| compound | system | method | remark | result |
|---|---|---|---|---|
| the reaction C6H6* → cyclo[CCHCHCHCHCH]* + H* on Ir(100) | - | harmonic transition-state theory on rev-vdW-DF2 | this method missed its lab check on barriers | log10 of the forward rate constant in s⁻¹ at 200 °C -0.1; log10 of the forward rate constant in s⁻¹ at 300 °C 2.1; log10 of the forward rate constant in s⁻¹ at 400 °C 3.7; base-10 logarithm of the per-site reverse rate constant in s⁻¹ at 300 °C and unit coverages 6.8; log10 of the reactive sticking coefficient at 300 °C 0.0 |
| dissociation of adsorbed CH3CH(CH3)OH into adsorbed CH3CH(CH2)OH and H on Mo(110) with 2.3 preadsorbed Cp ligands per nm² | surface cell area 1.75 nm² | harmonic transition-state theory on r²SCAN+rVV10//rev-vdW-DF2 | the same calculation in rev-vdW-DF2 missed its lab check on clean surfaces' barriers; may be too fast, as any rise to the separated fragments isn't counted | log10 of the forward rate constant in s⁻¹ at 200 °C 6.1; log10 of the forward rate constant in s⁻¹ at 300 °C 7.3; log10 of the forward rate constant in s⁻¹ at 400 °C 8.1 |
| Ni(TMEDA)Cl2* + Al(CH3)2* → Ni(TMEDA)Cl* + Al(CH3)2Cl* on Al-terminated NiAl(100) | tmeda: tetramethylethylenediamine | harmonic transition-state theory on optB88-vdW//rev-vdW-DF2 | the same calculation in rev-vdW-DF2 missed its lab check on barriers; the barrier may be far too high, as the path may not begin at the reactant's lowest pose; only an estimate, as no saddle converged | log10 k_fwd (s⁻¹ per site, unit coverages) at 200 °C 4.0; log10 k_fwd (s⁻¹ per site, unit coverages) at 300 °C 5.6; log10 k_fwd (s⁻¹ per site, unit coverages) at 400 °C 6.7; base-10 logarithm of the per-site reverse rate constant in s⁻¹ at 300 °C and unit coverages 4.5 |
| dmap(ads) + CH3CH2OH(ads) → Hdmap(ads) + CH3CH2O(ads) on Cu(111) | Hdmap: 1-dimethylamino-2-propanol, dmap: 1-dimethylamino-2-propoxide | harmonic transition-state theory on optB88-vdW//rev-vdW-DF2 | the same calculation in rev-vdW-DF2 missed its lab check on barriers | log10 k_fwd (s⁻¹ per site, unit coverages) at 200 °C 10.5; log10 k_fwd (s⁻¹ per site, unit coverages) at 300 °C 10.7; log10 k_fwd (s⁻¹ per site, unit coverages) at 400 °C 10.8; base-10 logarithm of the per-site reverse rate constant in s⁻¹ at 300 °C and unit coverages 12.1 |